{"compound": "Ba₅Hf₄S₁₃", "space_group": "I4/mmm", "method": "G0W0 with spin-orbit coupling", "calculated band gap [eV]": 1.71}
{"compound": "C₆O₃N₆", "space_group": "P6₃/m", "method": "DFT-HSE06", "calculated band gap [eV]": 5.16}